The (10-10) surface of MgLaCu2 (space group P63/mmc) (4.0 Å film) was studied in SevenNet-0 (machine-learned potential), where its surface energy equals 1.1 J/m2. Within PBEsol, the (010) surface of SrZn2InGa (space group Imm2) (8.7 Å film) is found to have a surface energy of 0.9 J/m2. Within HSE06, the tetragonal Ir2Si2Sr (100) surface (space group P4/nmm) (4.1 Å thick film) (remark: doubtful: it includes the strain energy of another functional's geometry) is found to have a surface energy of 1.4 J/m2. Within PBEsol, the orthorhombic GeLa3Pd3 (010) surface (space group Imm2) (6.5 Å thick film) is found to have a surface energy of 1.2 J/m2.